Simulation summary

Calculations on a suspended 0.65 nm diameter [110]-oriented nanowire of tetragonal diplatinum silicide in No. 139 (longitudinal transport at 300 K, one 12-atom Pt$_8$Si$_4$ unit per period) with PBEsol on rescaled r²SCAN geometries (remark: not checked against measurements; partly reconstructed from the ideal cut) yield a ballistic conductance at E − E$_F$ = -0.2 eV of 2.15 G₀, a ballistic conductance at E − E$_F$ = -0.1 eV of 2.59 G₀, a ballistic conductance at E − E$_F$ = +0.1 eV of 2.30 G₀ and a ballistic conductance at E − E$_F$ = +0.2 eV of 2.96 G₀.